First-principles data

| Crystal | System | Method | Lowest Γ-point phonon frequency excluding acoustic modes (imaginary reported as negative) [cm-1] |
|---|---|---|---|
| zeta′-Au5Sn | +0.75% uniaxial strain along [0001] | PBEsol | 39.84 |